Compound & System & Theory & Remark & Result \\
\hline
oxygen vacancy with an added chlorine atom near the interface of orthorhombic HfO2(100) deposited on amorphous SiO2 & orthorhombic HfO2 side, distance to interface 1 = 0.3 Å & HSE06 & one site in one model; includes a wider rearrangement of the stack; not checked against measurements & binding energy (positive if bound) relative to a free Cl atom (charge +2 before and after) -0.03 eV; binding energy (positive if bound) relative to a free Cl atom (charge +1 before and after) 3.94 eV; binding energy (positive if bound) relative to a free Cl atom (charge 0 before and after) 1.60 eV; binding energy (positive if bound) relative to a free Cl atom (charge -1 before and after) 3.05 eV; binding energy (positive if bound) relative to a free Cl atom (Fermi level at mid-gap of orthorhombic HfO2) 2.28 eV; binding energy (positive if bound) relative to a free Cl atom (Fermi level at the CBM of orthorhombic HfO2) 2.15 eV \\
α-AlF3(01-12) at its sixfold site & reaction Al(CF3COO)2* + F* + CF3COOH(g) → Al(CF3COO)3* + HF(g) at a top Al atom (originally bonded to 6 F), 1.92 nm² cell & rev-vdW-DF2//r2SCAN+rVV10 & not checked against measurements; a state may be metastable & reaction energy of the ligand's uptake 0.97 eV \\